a fit to the RPA's screening (on r2SCAN's bands) gives SrZnTaN3 [Cc] a range-separation parameter μ of 1.34 Å⁻¹.
a fit to the RPA's screening (on r2SCAN's bands) gives CdSn4Te5 [P3m1] a range-separation parameter μ of 1.14 Å⁻¹.
a fit to the RPA's screening (on r2SCAN's bands) gives SiC [Pnnm] a range-separation parameter μ of 1.42 Å⁻¹.
a fit to the RPA's screening (on r2SCAN's bands) predicts that SrZn2P2 [P-3m1] has a range-separation parameter μ of 1.26 Å⁻¹.
a fit to the RPA's screening (on r2SCAN's bands) gives chalcopyrite MgSiN2 [I-42d] a range-separation parameter μ of 1.41 Å⁻¹.
a fit to the RPA's screening (on r2SCAN's bands) gives BeSiO3 [Cc] a range-separation parameter μ of 1.43 Å⁻¹.
a fit to the RPA's screening (on r2SCAN's bands) gives NaSiB3 [Pnma] a range-separation parameter μ of 1.26 Å⁻¹.
a fit to the RPA's screening (on r2SCAN's bands) gives Ba2AlTaO6 [Fm-3m] a range-separation parameter μ of 1.46 Å⁻¹.
a fit to the RPA's screening (on r2SCAN's bands) gives WMoSe3S [P3m1] a range-separation parameter μ of 1.36 Å⁻¹.
a fit to the RPA's screening (on r2SCAN's bands) predicts that AlSb has a range-separation parameter μ of 1.12 Å⁻¹.
a fit to the RPA's screening (on r2SCAN's bands) predicts that 2H epsilon-GaSe has a range-separation parameter μ of 1.20 Å⁻¹.
a fit to the RPA's screening (on r2SCAN's bands) gives Al3AsSe2S [Cm] a range-separation parameter μ of 1.19 Å⁻¹.
a fit to the RPA's screening (on r2SCAN's bands) predicts that LaMg2NbN4 [Pnma] has a range-separation parameter μ of 1.33 Å⁻¹.
a fit to the RPA's screening (on r2SCAN's bands) predicts that K3NaTa4O12 [Im-3m] has a range-separation parameter μ of 1.37 Å⁻¹.
a fit to the RPA's screening (on r2SCAN's bands) gives CdAlSbTe [Pmn21] a range-separation parameter μ of 1.13 Å⁻¹.
a fit to the RPA's screening (on r2SCAN's bands) gives beta-YF3 a range-separation parameter μ of 1.50 Å⁻¹.
a fit to the RPA's screening (on r2SCAN's bands) gives CuAl2Si2As5 [P1] a range-separation parameter μ of 1.20 Å⁻¹.
a fit to the RPA's screening (on r2SCAN's bands) predicts that Bi4As4O11S [P1] has a range-separation parameter μ of 1.29 Å⁻¹.
a fit to the RPA's screening (on r2SCAN's bands) gives Li2CaSe2 [P-3m1] a range-separation parameter μ of 1.19 Å⁻¹.
a fit to the RPA's screening (on r2SCAN's bands) gives Ba3Y4O9 [R-3c] a range-separation parameter μ of 1.35 Å⁻¹.
a fit to the RPA's screening (on r2SCAN's bands) gives K6SrI8 [Fm-3m] a range-separation parameter μ of 1.12 Å⁻¹.
a fit to the RPA's screening (on r2SCAN's bands) gives double perovskite Sr2AlTaO6 [Fm-3m] a range-separation parameter μ of 1.47 Å⁻¹.
a fit to the RPA's screening (on r2SCAN's bands) gives ScRhO3 [R-3] a range-separation parameter μ of 1.48 Å⁻¹.
a fit to the RPA's screening (on r2SCAN's bands) gives Li2SrPbV2O8 [Pc] a range-separation parameter μ of 1.31 Å⁻¹.